Calculated properties

[MACE-MPA-0+D3(BJ) (machine-learned potential)] CuNO3 (space group R-3c): lowest q = 0 optical phonon frequency ν_opt (minus sign if imaginary) = 71.88 cm⁻¹
[DFT-PBEsol] Al2Cu2S3Te (space group C2) (remark: without LO-TO splitting): highest optical phonon frequency at Γ = 421 cm⁻¹
[evGW0@r2SCAN] GaAlN2 (space group P-4m2), SL with (m, n) = (4, 4): calculated energy band gap = 4.22 eV
[rMS-RPBEl] Mg4SiSn (space group P4/mmm): calculated energy band gap = 0.00 eV
[DFT-r2SCAN] HfRh2Zn (space group Fm-3m): average volume per atom = 15.1 Å^3/atom
[DFT-HSE06] KCuC2 (space group P42/mmc): calculated minimum direct band gap = 3.261 eV
[DFT-PBEsol] SnCdMgS3 (space group P3m1): formation energy per atom = -0.81 eV per atom
[DFT-PBEsol] D022 Al3Hf (space group I4/mmm): N(E) within ~0.2 eV of EF = 0.320 states/eV per atom, Fermi-surface average of vF = 6.422 10⁵ m/s
[optB88-vdW] LuOs2Si2 (space group I4/mmm): average volume per atom = 16.5 Å^3/atom
[PET-OMat-S+D3(BJ) (machine-learned potential)] SnHfS4 (space group P3m1), ε_[1-100] = +1.5%, uniaxial: average volume per atom = 22.4 Å^3/atom
[PET-OMat-S (machine-learned potential)] Sc3FeN (space group Pm-3m): bulk elastic modulus = 94 GPa
[DFT-r2SCAN] Rb2TeO2F4 (space group I4/m): static relative permittivity = 4.9
[DFT-HSE06] InAgCa2 (space group P4/mmm) (remark: doubtful: it includes the strain energy of another functional's geometry): formation energy per atom = -0.36 eV per atom
[WC] Lu2SbTe (space group P4/mmm): lowest q = 0 optical phonon frequency ν_opt (minus sign if imaginary) = 35.53 cm⁻¹
[rMS-RPBEl] NbY6Se12 (space group R-3) (remark: doubtful: it includes the strain energy of another functional's geometry): formation energy per atom = -1.51 eV per atom
[DFT (LDA)] Ru4CuPtAl6 (space group C2/m) (remark: doubtful: it includes the strain energy of another functional's geometry): formation energy per atom = -0.76 eV per atom
[GFN1-xTB (tight binding)] Al4PAs2Sb (space group P-42m): average volume per atom = 22.4 Å^3/atom
[HSE12] AlIr2Sr2Si (space group P4mm): calculated energy band gap = 0.00 eV
[PET-MAD-S 1.6 (machine-learned potential)] HfPdIn2 (space group P4/mmm): average volume per atom = 19.3 Å^3/atom
[r2SCAN+D3(BJ)-ATM] Mg2Cd3S5 (space group Imm2), +1% biaxial strain in the (100) plane: average volume per atom = 24.2 Å^3/atom
[HSE12s] YLaP2 (space group P4/mmm): calculated energy band gap = 0.00 eV
[DFT-PBEsol] Bi4TeSO12 (space group C222): average electronic part of the relative permittivity = 5.785, n_avg (long-wavelength limit, mean over directions) = 2.405
[DFT-r2SCAN] Ca2BiSbO6 (space group C2/m), on the lattice of Ca2InSbO6 (remark: without LO-TO splitting): highest optical phonon frequency at Γ = 780 cm⁻¹
[DFT (LDA)] Ta2CaK2O7 (space group I4/mmm): electron effective mass = 0.42 m_e